Calculated properties

formula  symmetry  system  functional  remark  maximum zone-center phonon frequency (no LO-TO splitting) [cm-1]
CaRuNiO$_{6}$  P312, No. 149  on the lattice of BaRuNiO6  MACE-MPA-0 (machine-learned potential)  without LO-TO splitting  600
KLaSeTe  R3m, No. 160  -  DFT-PBEsol  without LO-TO splitting  158
GeBi$_{2}$Se$_{4}$  R$\bar{3}$m, No. 166  at 1 GPa  GFN1-xTB (tight binding)  without LO-TO splitting  213
BaCaNi  P2$_{1}$/m, No. 11  -  DFT-r2SCAN  without LO-TO splitting  184
ordered Ga$_{0.6}$Al$_{0.4}$P  Imm2, No. 44  -  DFT-r2SCAN  without LO-TO splitting  451
Sc$_{2}$MnNiAu$_{8}$  I4/mmm, No. 139  -  DFT-PBEsol  without LO-TO splitting  254
LiLa$_{2}$CuO$_{2}$Se$_{2}$  P$\bar{4}$m2, No. 115  -  DFT-r2SCAN  without LO-TO splitting  458
Ba₂LaRuO₆  P-1, no. 2  under biaxial strain of +1% in the (100) plane  MACE-MPA-0+D3(BJ) (machine-learned potential)  not the ground state; without LO-TO splitting  711
antifluorite Mg$_{2}$C  -  +2.25% biaxial strain in the (110) plane  DFT-r2SCAN  without LO-TO splitting  417
AuSn  P2$_{1}$/m, No. 11  -  DFT-PBEsol  without LO-TO splitting  144
RbTlPb$_{2}$Cl$_{6}$  R3, No. 146  on the lattice of KTlPb2Cl6  PET-MAD-S 1.6 (machine-learned potential)  without LO-TO splitting  253
Ba$_{2}$Hg  I4/mmm, No. 139  -  rev-vdW-DF2  without LO-TO splitting  87